PbUCl₆ (lead uranium chloride) (space group P3̄1c, no. 163) by r2SCAN+U shifted to the HSE06 gap → refractive index for 589 nm light polarised normal to the c axis 1.90, refractive index at 589 nm for light polarized along c 1.92
K₂SnCl₄·H₂O (space group Pnma, no. 62) by r2SCAN shifted to the HSE06 gap → index of refraction for a-polarized light (589 nm) 1.83, index of refraction for b-polarized light (589 nm) 1.81, refractive index at 589 nm for light polarized along c 1.77
BaNb₂O₆ (barium niobium oxide) (space group P4/m, no. 83) by r2SCAN shifted to the HSE06 gap → refractive index for 589 nm light polarised normal to the c axis 2.27, refractive index at 589 nm for light polarized along c 2.38
Li₈As₂Se (space group Immm, no. 71) by r2SCAN shifted to the HSE06 gap → index of refraction for a-polarized light (589 nm) 2.68, index of refraction for b-polarized light (589 nm) 2.81, refractive index at 589 nm for light polarized along c 2.74